DFT results

With PET-MAD-S 1.6 (machine-learned potential), we obtain for a (100) slab of InSc5N6 in C2/m (t_film = 9.5 Å) a surface energy γ of 2.89 J/m2. With PET-OMAD-S (machine-learned potential), we obtain for a (100) slab of ZnPtZr4 in C2/m (t_film = 21.7 Å) a surface energy γ of 2.03 J/m2. Calculations on a (101) slab of dicobalt boride in I4/mcm (t_film = 4.8 Å) with GGA-PBE yield a surface energy γ of 2.68 J/m2. With MACE-MPA-0 (machine-learned potential), we obtain for a (0001) slab of In3Ag2 in P-3m1 (t_film = 11.7 Å) a surface energy γ of 0.45 J/m2. With PET-MAD-S 1.6 (machine-learned potential), we obtain for a (10-10) slab of cadmium sulfide in P63mc (t_film = 3.6 Å) a surface energy γ of 0.35 J/m2. Calculations on a (100) slab of Cu4Ni in C2/m (t_film = 3.6 Å) with MACE-MPA-0 (machine-learned potential) yield a surface energy γ of 1.56 J/m2. With GGA-PBEsol, we obtain for a (11-20) slab of YCuOS in R3m (t_film = 7.6 Å) a surface energy γ of 1.00 J/m2. With GGA-PBE, we obtain for a (001) slab of tantalum disilicide in Fddd (t_film = 8.7 Å) a surface energy γ of 2.27 J/m2. Calculations on a (110) slab of Sn4PbSeTe4 in I4mm (t_film = 12.8 Å) with PET-MAD-S 1.6 (machine-learned potential) yield a surface energy γ of 0.13 J/m2. Calculations on the (110) surface of rock-salt SrO in Fm-3m (5.4 Å film) with GGA-PBE (remark: doubtful: it includes the strain energy of another functional's geometry) yield a surface energy γ of 1.29 J/m2. With optB88-vdW, we obtain for the (11-20) surface of KLuF4 in R-3m (5.8 Å film) (remark: doubtful: it includes the strain energy of another functional's geometry) a surface energy γ of 0.51 J/m2. With SevenNet-l3i5 (machine-learned potential), we obtain for a (100) slab of Cu2Ni in C2/m (t_film = 11.4 Å) a surface energy γ of 2.00 J/m2. With DFT-LDA, we obtain for the (010) surface of TaNbP2 in Cm (8.4 Å film) (remark: doubtful: it includes the strain energy of another functional's geometry) a surface energy γ of 3.13 J/m2. With GGA-PBEsol, we obtain for a (110) slab of zinc-blende aluminum phosphide in F-43m (t_film = 17.5 Å) (remark: doubtful: it includes the strain energy of another functional's geometry) a surface energy γ of 0.99 J/m2. Calculations on a (110) slab of zinc-blende boron antimonide (t_film = 7.4 Å) with vdW-DF-cx (remark: doubtful: it includes the strain energy of another functional's geometry) yield a surface energy γ of 1.44 J/m2. With GGA-PBE, we obtain for a (010) slab of ordered ZnS0.75Se0.25 in Cm (t_film = 9.8 Å) a surface energy γ of 0.38 J/m2. With rev-vdW-DF2, we obtain for the (100) surface of CsCNS in Pnma (11.9 Å film) (remark: doubtful: it includes the strain energy of another functional's geometry) a surface energy γ of 0.24 J/m2. Calculations on a (11-20) slab of Al2AsBi in P3m1 (t_film = 8.6 Å) with PBE+D3 (remark: doubtful: it includes the strain energy of another functional's geometry) yield a surface energy γ of 0.48 J/m2. Calculations on a (110) slab of cerium monosulfide in Fm-3m (t_film = 7.9 Å) with WC (remark: doubtful: it includes the strain energy of another functional's geometry) yield a surface energy γ of 1.43 J/m2. With DFT-LDA, we obtain for a (110) slab of VTiN2 in P4/mmm (t_film = 4.1 Å) (remark: doubtful: it includes the strain energy of another functional's geometry) a surface energy γ of 1.67 J/m2. Calculations on the (001) surface of B20 PtAl in P213 (9.8 Å film) with WC (remark: doubtful: it includes the strain energy of another functional's geometry) yield a surface energy γ of 1.61 J/m2. With GGA-PBE, we obtain for a (110) slab of Co2MoTa3 in Fmm2 (t_film = 4.3 Å) a surface energy γ of 2.71 J/m2. Calculations on a (110) slab of strontium hydride in Fm-3m (t_film = 8.3 Å) with MS2 yield a surface energy γ of 0.52 J/m2. Calculations on a (11-20) slab of Al4P2S3 in P-6m2 (t_film = 7.5 Å) with vdW-DF-cx (remark: doubtful: it includes the strain energy of another functional's geometry) yield a surface energy γ of 1.15 J/m2. Calculations on a (10-10) slab of AlZr2N MAX phase (t_film = 8.4 Å) with GGA-PBEsol yield a surface energy γ of 2.33 J/m2. With MACE-MPA-0 (machine-learned potential), we obtain for the (010) surface of monoclinic Ga2S3 in Cc (6.4 Å film) a surface energy γ of 0.37 J/m2. Calculations on a (010) slab of VTi2CN2 in Immm (t_film = 4.2 Å) with PET-OMat-S (machine-learned potential) yield a surface energy γ of 1.28 J/m2. Calculations on a (11-20) slab of In2NP in P3m1 (t_film = 5.8 Å) with WC (remark: doubtful: it includes the strain energy of another functional's geometry) yield a surface energy γ of 0.70 J/m2. With PET-MAD-S 1.6 (machine-learned potential), we obtain for a (100) slab of RhThSi3 in I4mm (t_film = 8.5 Å) a surface energy γ of 1.32 J/m2. With MACE-MPA-0 (machine-learned potential), we obtain for a (11-20) slab of cadmium germanium nitride in P3m1 (t_film = 8.2 Å) a surface energy γ of 0.67 J/m2. With PET-OMAD-S (machine-learned potential), we obtain for a (11-20) slab of ordered InP0.5Sb0.5 in R3m (t_film = 6.6 Å) a surface energy γ of 0.49 J/m2. With GGA-PBEsol, we obtain for a (11-20) slab of zinc germanium nitride in P3m1 (t_film = 4.8 Å) a surface energy γ of 1.40 J/m2.